Simulation summary

monoclinic HfO2, pair made of a Sn dopant on a Hf site and a C dopant on an O site, oxygen site having 3 hafnium neighbours, mean distance 2.08 Å, excess of spin-up over spin-down worth 0 μB at charge +2 and 1 μB at charge +1, charge +2 relaxed to a metastable form | HSE06 + one-dimensional multiphonon theory (remark: a lower electronic state was found; one charge is never the lowest (negative U); the host also self-traps holes; depends on where the coupling is taken; such values missed their lab check badly, and real capture can be far faster) | hole capture cross section by direct multiphonon emission at 300 K for the defect in charge state +1 8.5e-24 cm² | hole capture cross section by direct multiphonon emission at 450 K for the defect in charge state +1 6.9e-23 cm² | hole trapping coefficient at 300 K via direct multiphonon emission, trap charge state +1 prior to capture 5.6e-17 cm³/s | activation energy of the hole capture cross section near 300 K for charge state +1 0.13 eV
wurtzite ZnO (P63mc), P on O's site, net spin 1 μB at charge +4 and 0 μB at charge +3 | HISS + one-dimensional multiphonon theory with HSE06 coupling (remark: it has rearranged away from the named sites; one charge is never the lowest (negative U); the same atoms are lower as another defect; an unsure charge correction; one vibration describes it poorly; from an extrapolated curve; depends on where the coupling is taken; such values missed their lab check badly, and real capture can be far faster) | electron-capture cross section of the +4 charge state at 300 K, direct multiphonon process 2.9e-15 cm²